Calculated properties

- BaAg2Al2 (I4/mmm): DFT-r2SCAN L* (CIELAB colour) 86, CIELAB a* -1, colour coordinate b* 11, chroma C* 11
- Ni3Au2Ga2 (R-3m): DFT-r2SCAN L* (CIELAB colour) 78, CIELAB a* 2, colour coordinate b* 13, chroma C* 14
- CaYAg4 (Cmmm): DFT-r2SCAN L* (CIELAB colour) 75, CIELAB a* -3, colour coordinate b* -1, chroma C* 3
- HfCoPt2 (I4/mmm): DFT-r2SCAN L* (CIELAB colour) 76, CIELAB a* 0.00, colour coordinate b* -1, chroma C* 1
- Ag2AuZn7 (Cm): DFT-r2SCAN L* (CIELAB colour) 88, CIELAB a* 0.00, colour coordinate b* 1, chroma C* 1
- Mg2Au3 (I4/mmm): DFT-r2SCAN L* (CIELAB colour) 91, CIELAB a* -1, colour coordinate b* 6, chroma C* 7
- CaNiRh2Ga4 (R-3m): DFT-r2SCAN L* (CIELAB colour) 78, CIELAB a* 5, colour coordinate b* 10, chroma C* 11
- SrPdAuAl2 (P4/nmm): DFT-r2SCAN L* (CIELAB colour) 84, CIELAB a* -2, colour coordinate b* 2, chroma C* 3